Calculated properties

Within PBEsol, orthorhombic Ca2PdGe (Amm2, #38) is found to have a B0 of 46 GPa.